Calculated properties

transition-state theory with Eckart tunneling on PBE0-D3(BJ)//ωB97X-D3(BJ) run on the gas-phase oxidative addition Ru(CH2CHCH2)2 + H2O → RuH(CH2CHCH2)2(OH) (remark: the same calculation in ωB97M-V missed its lab check on rates; may be far slower at low pressure) finished: log10 of the rate constant in cm³ molecule⁻¹ s⁻¹ (100 °C, high-pressure limit) = -18.5, log10 of the rate constant in cm³ molecule⁻¹ s⁻¹ (200 °C, high-pressure limit) = -17.6, log10 of the rate constant in cm³ molecule⁻¹ s⁻¹ (300 °C, high-pressure limit) = -16.9, log10 of the rate constant in cm³ molecule⁻¹ s⁻¹ (400 °C, high-pressure limit) = -16.3